Formula; Symmetry; Method; Remark; Elastic modulus C11 [GPa]; Elastic modulus C12 [GPa]; Elastic modulus C13 [GPa]; Elastic modulus C33 [GPa]; Elastic modulus C44 [GPa]
Ba2TlSbO6; R-3, No. 148; PET-OMAD-S (machine-learned potential); doubtful: the cell is unstable against strain in DFT; 152.4; 131.6; 79.20; 196.9; 25.37
manganese chromium telluride MnCr3Te4; P-42m, No. 111; PET-OMat-S (machine-learned potential); -; 8.88; 13.85; 7.85; 27.42; 0.55